{"formula": "the product complex of the gas-phase reaction Mo(N(CH3)2)4 + Si(OH)(NH2)3 → Mo(OSi(NH2)3)(N(CH3)2)3 + HN(CH3)2", "case": "singlet; second reactant: a molecular model of a silanol on nitride; surface modeled: silicon nitride", "xc": "ωB97X-D3(BJ)", "remark": "spin-contaminated", "entropy relative to the separated reactants at 298 K and 1 bar [J/(mol K)]": -221.0, "internuclear distance R(Mo–N) of the additional bond between the two reactant fragments [Å]": 2.37, "order of the additional molybdenum-nitrogen bond between the two reacting species from Mayer analysis": 0.35, "net charge of the first reactant fragment from Hirshfeld population analysis [e]": 0.15, "absolute value of the total spin population summed over the first reactant's atoms": 0.02}
{"formula": "pre-reaction complex for the gas-phase abstraction reaction TaI5 + GeH3 → TaI4 + GeH3I", "case": "in the doublet electronic state", "xc": "ωB97X-D3(BJ)", "entropy relative to the separated reactants at 298 K and 1 bar [J/(mol K)]": -148.6, "internuclear distance R(Ta–Ge) of the additional bond between the two reactant fragments [Å]": 3.41, "order of the additional tantalum-germanium bond between the two reacting species from Mayer analysis": 0.19, "internuclear distance R(Ta–H) of the additional bond between the two reactant fragments [Å]": 2.09, "order of the additional tantalum-hydrogen bond between the two reacting species from Mayer analysis": 0.24, "net charge of the first reactant fragment from Hirshfeld population analysis [e]": -0.08}
{"formula": "intermediate in the gas-phase ligand-exchange reaction WH3F3 + BH3 → WH4F2 + BH2F", "case": "singlet state, old and new bonds both present", "xc": "ωB97X-D3(BJ)", "entropy relative to the separated reactants at 298 K and 1 bar [J/(mol K)]": -158.5, "internuclear distance R(W–B) of the additional bond between the two reactant fragments [Å]": 2.58, "order of the additional tungsten-boron bond between the two reacting species from Mayer analysis": 0.19, "net charge of the first reactant fragment from Hirshfeld population analysis [e]": 0.15}
{"formula": "intermediate of the gas-phase ligand exchange Cu(acac)2 + Al(C2H5)3 → Cu(C2H5)(acac) + Al(C2H5)2(acac)", "case": "doublet, with both the old and the new bonds; acac: acetylacetonate", "xc": "ωB97X-D3(BJ)", "entropy relative to the separated reactants at 298 K and 1 bar [J/(mol K)]": -202.2, "internuclear distance R(Cu–Al) of the additional bond between the two reactant fragments [Å]": 2.65, "order of the additional copper-aluminum bond between the two reacting species from Mayer analysis": 0.13, "internuclear distance R(Cu–H) of the additional bond between the two reactant fragments [Å]": 2.06, "order of the additional copper-hydrogen bond between the two reacting species from Mayer analysis": 0.12, "net charge of the first reactant fragment from Hirshfeld population analysis [e]": 0.22}